Mg2MnS8Ti3 (R-3m, No. 166) by r²SCAN => E_f -1.49 eV atom⁻¹